{"compound": "Cu on Ga's site near the interface of amorphous SiO2 on amorphous InGaZnO4", "system": "2.8 Å into the amorphous InGaZnO4 from interface 1", "method": "HISS", "remark": "one site in one model; shallow levels aren't counted; includes a wider rearrangement of the stack", "stable charge state at the a-InGaZnO4 VBM [e]": 2, "q at EF = E_CBM of amorphous InGaZnO4 [e]": -2}
{"compound": "bare Co(0001) slab", "system": "surface Co atom (bonded to 9 Co, and to O of the adsorbate; 0.2 Å above the adsorbate-free surface's top heavy atom) beside intact adsorbed MeSO3H, areal coverage of 1.19 per square nanometer", "method": "r2SCAN on r2SCAN+rVV10 geometries", "remark": "at best metastable, as a reacted form is lower", "Co Bader charge (ground state) [e]": 0.18, "final-state Bader charge of Co, including the core-hole charge [e]": 0.06, "m_spin at the Co site (ground state) [μ_B]": 1.88, "site-resolved Co spin moment after core-hole creation [μ_B]": 0.57}